First-principles data

Ag3SCl2 (Immm) by MGGAC -> electronic density of states near the Fermi level (within about 0.2 eV) 0.369 states/eV per atom
orthorhombic MoLiPO (Pmma), ε_biax = +1.2% in the (100) plane by OFR2 -> electronic density of states near the Fermi level (within about 0.2 eV) 0.635 states/eV per atom, E_strained − E_unstrained 2.273 meV/atom, mean in-plane normal stress in the tension-positive convention 2.030 GPa
orthorhombic Sn₃SiC (Ima2), under 2 GPa by GGA-PBEsol (remark: doubtful) -> electronic density of states near the Fermi level (within about 0.2 eV) 0.295 states/eV per atom
IrGe (P21/c) by TASK -> electronic density of states near the Fermi level (within about 0.2 eV) 0.107 states/eV per atom
tetragonal CdFe₂Si (P4/mmm) by LDA (VWN) -> electronic density of states near the Fermi level (within about 0.2 eV) 0.920 states/eV per atom, avg. Fermi velocity v_F 2.918 10⁵ m/s, spin polarization around the Fermi energy -44.38 %, largest atomic spin magnetic moment 1.034 Bohr magnetons
rhombohedral ScLaP₂ (R3̄m) by optB88-vdW -> electronic density of states near the Fermi level (within about 0.2 eV) 0.130 states/eV per atom
orthorhombic AlMn₂WB₄ (Pmmm) by HISS -> electronic density of states near the Fermi level (within about 0.2 eV) 0.269 states/eV per atom, spin polarization around the Fermi energy -37.10 %, largest atomic spin magnetic moment 2.879 Bohr magnetons
monoclinic ZnCu₂Si₂ (C2/m), under biaxial strain of +2% in the (001) plane, other dimensions fixed by r²SCAN+D4 -> electronic density of states near the Fermi level (within about 0.2 eV) 0.300 states/eV per atom